Calculations on Ag3CsSe2 (C2/m) with PET-OMat-S (machine-learned potential) yield a ΔHf of -0.4 eV per atom.
With r2SCAN, we obtain for BaHfSe3 (Cmcm) a ΔHf of -1.8 eV per atom.
Experimentally, NiTi2 (Fd-3m) has a formation enthalpy of -80.8 kJ/mol (cubic, 298 K). With optB86b-vdW, we obtain for NiTi2 (Fd-3m) (remark: doubtful: it includes the strain energy of another functional's geometry) a ΔHf of -0.3 eV per atom.
With PET-MAD-S 1.6 (machine-learned potential), we obtain for ScMoC2 (P63/mmc) a ΔHf of -0.6 eV per atom.
Calculations on Co3Fe3Ni2Pt2 (P4mm) with SevenNet-l3i5 (machine-learned potential) yield a ΔHf of -0.1 eV per atom.
Calculations on CsPSSe2 (Immm) with SCAN+rVV10 (remark: doubtful: it includes the strain energy of another functional's geometry) yield a ΔHf of -0.7 eV per atom.
With PBEsol+D3(BJ), we obtain for a two-dimensional (2D) nanosheet of Bi2Cu2O2SSe (P4mm) (1-layer slab) (remark: doubtful: it includes the strain energy of another functional's geometry) a ΔHf of -0.5 eV per atom.
With PET-OMAD-S (machine-learned potential), we obtain for GePb5SiSn (P222) a ΔHf of 0.3 eV per atom.
With HSE06, we obtain for Rh4Sc2SnZn (R-3m) (remark: doubtful: it includes the strain energy of another functional's geometry) a ΔHf of -1.1 eV per atom.
Calculations on Ca3Ge4Ir2 (C2/m) with r2SCAN+SOC (remark: doubtful: it includes the strain energy of another functional's geometry) yield a ΔHf of -0.7 eV per atom.
With PBEsol, we obtain for KTlCl4 (I41/a) a ΔHf of -1.2 eV per atom.
With PBEsol, we obtain for CoHf2N2 (I4/mmm) a ΔHf of -1.5 eV per atom.
With PET-OMAD-S (machine-learned potential), we obtain for NSc3Zn (Imma) a ΔHf of -1.1 eV per atom.
Calculations on AgAs2AuO4 (Pm) with OFR2 (remark: doubtful: it includes the strain energy of another functional's geometry) yield a ΔHf of -0.6 eV per atom.
Calculations on Al4N8Sc3Y (Cm) with PET-OMAD-S (machine-learned potential) yield a ΔHf of -1.6 eV per atom.
With vdW-DF-cx, we obtain for FrCsKNbO4 (I-4) a ΔHf of -2.2 eV per atom.
Calculations on Cl6K2Mn (Fm-3m) with r2SCAN yield a ΔHf of -1.7 eV per atom.
With PBEsol, we obtain for Ag3Au2Pd5Sn2 (Cm) a ΔHf of -0.2 eV per atom.
Calculations on a two-dimensional (2D) nanosheet of RhS8Sb3 (R-3m) (1-layer slab) with HSE06+D3(BJ) (remark: doubtful: it includes the strain energy of another functional's geometry) yield a ΔHf of -0.2 eV per atom.
Calculations on Co2NiPtCu6 (Pm) with PBEsol yield a ΔHf of 0.0 eV per atom.
With MACE-MPA-0 (machine-learned potential), we obtain for Ti4Ga2Sn5Ge (Cm) a ΔHf of -0.3 eV per atom.
Calculations on Sr6S5Se (C2/m) with r2SCAN yield a ΔHf of -2.4 eV per atom.
With rVV10, we obtain for a sheet of NbCrS5 (P21/m) (1 layer) a ΔHf of -0.8 eV per atom.
With SevenNet-0 (machine-learned potential), we obtain for MoIr2Co (I4/mmm) a ΔHf of -0.2 eV per atom.
With SevenNet-0 (machine-learned potential), we obtain for MgIn6Sn2 (P-3m1) (remark: doubtful: it relaxed to a cell whose proportions differ from the given one's by over 8%) a ΔHf of 0.0 eV per atom.
With PET-OMAD-S (machine-learned potential), we obtain for Cu4Se5Si2Te (P1) a ΔHf of -0.2 eV per atom.
With PBEsol, we obtain for InNScZn (Cmcm) a ΔHf of -0.7 eV per atom.
Calculations on LaAu2ZnGa (I-4m2) with PET-OMat-S (machine-learned potential) (remark: doubtful: it relaxed to a cell whose proportions differ from the given one's by over 8%) yield a ΔHf of -0.6 eV per atom.
Calculations on Mo2S6Ta (Cm) with PET-OMat-S (machine-learned potential) (remark: doubtful: it includes the strain energy of another functional's geometry) yield a ΔHf of -0.9 eV per atom.
Calculations on CdHg3SSe3 (Amm2) with PBEsol yield a ΔHf of -0.3 eV per atom.
With r2SCAN, we obtain for Ga2SeTe2 (Cc) a ΔHf of -0.5 eV per atom.
With HSE06, we obtain for Al4NP3 (Pm-3m) (remark: doubtful: it includes the strain energy of another functional's geometry) a ΔHf of -0.2 eV per atom.